First-principles data

Crystal  Symmetry  Method  Result
tetragonal HfCuSiAs  No. 129  r2SCAN  calculated density 9.03 g cm⁻³; signed distance to the hull of all other phases (positive above) 12 meV/atom; E_coh per atom 5.04 eV per atom; density of states at the Fermi energy 0.15 per eV per atom
orthorhombic Sc2InO  No. 63  r2SCAN  calculated density 5.24 g cm⁻³; signed distance to the hull of all other phases (positive above) 31 meV/atom; E_coh per atom 5.21 eV per atom; density of states at the Fermi energy 0.41 per eV per atom
In6TeO12  R-3  r²SCAN+rVV10  calculated density 7.23 g cm⁻³; signed distance to the hull of all other phases (positive above) -1 meV/atom; E_coh per atom 4.53 eV per atom
monoclinic Li4Ni3Mn(PO4)4  No. 6  r²SCAN+U  calculated density 3.77 g cm⁻³; signed distance to the hull of all other phases (positive above) 4 meV/atom
BaY2Te4  Pnma  r²SCAN+rVV10  calculated density 5.54 g cm⁻³; signed distance to the hull of all other phases (positive above) -42 meV/atom; E_coh per atom 4.84 eV per atom
monoclinic Sr4Cu2O7  No. 14  r²SCAN+U+rVV10  calculated density 5.50 g cm⁻³; signed distance to the hull of all other phases (positive above) -6 meV/atom
Sb2SiTe4  R-3m  vdW-DF-cx  calculated density 6.27 g cm⁻³; signed distance to the hull of all other phases (positive above) 62 meV/atom; density of states at the Fermi energy 0.00 per eV per atom
β-Ti3Au  No. 223  r2SCAN  calculated density 8.59 g cm⁻³; signed distance to the hull of all other phases (positive above) -112 meV/atom; E_coh per atom 4.76 eV per atom; density of states at the Fermi energy 0.85 per eV per atom